DFT results

formula	symmetry	theory	result
Cu<sub>4</sub>PtLa<sub>2</sub>Ge<sub>3</sub>	P-4m2, tetragonal	DFT (r2SCAN)	shortest Cu–Ge distance 2.40 angstrom; shortest Pt–Cu distance 2.51 angstrom; shortest La–Cu distance 3.23 angstrom
NiZr<sub>3</sub>Ge<sub>2</sub>	Pnma, orthorhombic	DFT (r2SCAN)	shortest Ni–Ge distance 2.37 angstrom; shortest Zr–Ni distance 2.60 angstrom; shortest Zr–Ge distance 2.77 angstrom
Ag3MoBr2Cl6	C2/m	r²SCAN+U+rVV10	shortest Mo–Cl distance 2.43 angstrom; shortest Ag–Br distance 2.60 angstrom; shortest Ag–Cl distance 2.71 angstrom
VCdRbBr<sub>6</sub>	C2, monoclinic	r²SCAN+U+rVV10	shortest V–Br distance 2.54 angstrom; shortest Cd–Br distance 2.75 angstrom; shortest Rb–Br distance 3.36 angstrom
Ti<sub>5</sub>MgO<sub>10</sub>	P2<sub>1</sub>/m, monoclinic	r²SCAN+U	shortest Ti–O distance 1.82 angstrom; shortest Mg–O distance 2.00 angstrom
monoclinic Ac1 Ba1 N4 Tc1	P2₁/m, monoclinic	DFT (r2SCAN)	shortest Tc–N distance 1.79 angstrom; shortest Ac–N distance 2.58 angstrom; shortest Ba–N distance 2.83 angstrom
RbAgMnCl6	C2	r²SCAN+U+rVV10	shortest Mn–Cl distance 2.27 angstrom; shortest Ag–Cl distance 2.43 angstrom; shortest Rb–Cl distance 3.20 angstrom
CoFeGd<sub>2</sub>Si<sub>2</sub>	P-4m2, tetragonal	DFT (r2SCAN)	shortest Co–Si distance 2.34 angstrom; shortest Fe–Si distance 2.34 angstrom; shortest Gd–Fe distance 2.94 angstrom
WRb<sub>2</sub>Br<sub>2</sub>Cl<sub>4</sub>	I4/mmm, tetragonal	r²SCAN+U+rVV10	shortest W–Cl distance 2.38 angstrom; shortest W–Br distance 2.59 angstrom; shortest Rb–Br distance 3.52 angstrom
MnSb<sub>2</sub>F<sub>12</sub>	P-1, triclinic	r²SCAN+U+rVV10	shortest Sb–F distance 1.85 angstrom; shortest Mn–F distance 2.11 angstrom
magnesium perchlorate	P2<sub>1</sub>/c, monoclinic	DFT (r2SCAN)	shortest Cl–O distance 1.41 angstrom; shortest Mg–O distance 2.07 angstrom
InTa(PO$_4$)$_2$	No. 12	DFT (r2SCAN)	shortest P–O distance 1.48 angstrom; shortest Ta–O distance 1.94 angstrom; shortest In–O distance 2.88 angstrom
KSeH	P2<sub>1</sub>/m, monoclinic	r²SCAN+rVV10	shortest H–Se distance 1.47 angstrom; shortest K–Se distance 3.34 angstrom
Ca3Y5S8	R-3m	DFT (r2SCAN)	shortest Y–S distance 2.77 angstrom; shortest Ca–S distance 2.80 angstrom
VMnTlCl<sub>6</sub>	C2, monoclinic	r²SCAN+U+rVV10	shortest V–Cl distance 2.38 angstrom; shortest Mn–Cl distance 2.52 angstrom; shortest Tl–Cl distance 3.13 angstrom
NaPuO<sub>5</sub>As	C2/c, monoclinic	DFT (r2SCAN)	shortest As–O distance 1.69 angstrom; shortest Pu–O distance 2.10 angstrom; shortest Na–O distance 2.32 angstrom
In<sub>2</sub>Pd<sub>8</sub>Se	P4/mmm, tetragonal	DFT (r2SCAN)	shortest Pd–Se distance 2.55 angstrom; shortest Pd–In distance 2.80 angstrom; shortest Pd–Pd distance 2.82 angstrom
RuNa<sub>2</sub>H<sub>2</sub>F<sub>8</sub>	C2/m, monoclinic	DFT (r2SCAN)	shortest H–F distance 0.96 angstrom; shortest Ru–F distance 1.91 angstrom; shortest Na–F distance 2.35 angstrom
RhFeZrSi<sub>2</sub>	I-4m2, tetragonal	DFT (r2SCAN)	shortest Fe–Si distance 2.33 angstrom; shortest Rh–Si distance 2.33 angstrom; shortest Zr–Si distance 2.97 angstrom
Eu<sub>3</sub>N<sub>2</sub>Cl	P6<sub>3</sub>/mmc, hexagonal	DFT (r2SCAN)	shortest Eu–N distance 2.44 angstrom; shortest Eu–Cl distance 3.06 angstrom
AgNi<sub>6</sub>Sc<sub>12</sub>	Im-3, cubic	DFT (r2SCAN)	shortest Ni–Ni distance 2.36 angstrom; shortest Sc–Ni distance 2.44 angstrom; shortest Sc–Ag distance 3.16 angstrom
AgPd<sub>14</sub>V	P4/mmm, tetragonal	DFT (r2SCAN)	shortest V–Pd distance 2.71 angstrom; shortest Pd–Pd distance 2.72 angstrom; shortest Pd–Ag distance 2.77 angstrom
K<sub>3</sub>SbSe<sub>3</sub>	P2<sub>1</sub>3, cubic	r²SCAN+rVV10	shortest Sb–Se distance 2.58 angstrom; shortest K–Se distance 3.24 angstrom
GaAu<sub>6</sub>Ba	R-3m, rhombohedral	DFT (r2SCAN)	shortest Au–Ga distance 2.54 angstrom; shortest Ba–Au distance 3.41 angstrom